Calculated properties

formula; symmetry; system; functional; remark; WF [eV]; measured
RuAs4(010) surface; P2_1/c; 7.6-Å-thick slab; GGA-PBE; -; 4.70; -
orthorhombic PtSi; Pnma; (001) surface, 8.9 Å film; RPBE; -; 4.71; PtSi (Pnma): work function = 5.4 eV (approximate mid-value of reported values)
HfSnS2Se2; Pm; sheet, 2 layers; r²SCAN; doubtful; 6.07; -
PtNiSi2; Pmn21; (100) surface, 5.2 Å film; GGA-PBEsol; -; 4.77; -
Be2CaGe2(100) surface; P4/nmm; 5.9-Å-thick slab; RPBE+D3; -; 4.04; -
Li2AgGe; Fm-3m; (110) surface, 8.7 Å film; r²SCAN; -; 3.37; -
phi-In2Ag(101) surface; -; 6.7-Å-thick slab; GGA-PBEsol; -; 4.11; -
Hf2ZrSe3Te3; -; sheet; r²SCAN; -; 4.97; -